First-principles data

SnGe19Si12 [I-43m]
functional: r2SCAN
calculated density: 4.33 g cm⁻³
energy above the convex hull of competing phases: 22 meV/atom
cohesive energy of the solid: 4.13 eV per atom

Gd2BeSiO6 [R-3]
functional: r2SCAN
calculated density: 7.84 g cm⁻³
cohesive energy of the solid: 6.61 eV per atom

LiCa2CeSeS3 [Pnma]
functional: r2SCAN
calculated density: 3.65 g cm⁻³
energy above the convex hull of competing phases: 45 meV/atom
cohesive energy of the solid: 4.83 eV per atom

HgZnTe2 [I-42d]
functional: r2SCAN+rVV10
calculated density: 6.94 g cm⁻³
energy above the convex hull of competing phases: 3 meV/atom
cohesive energy of the solid: 2.20 eV per atom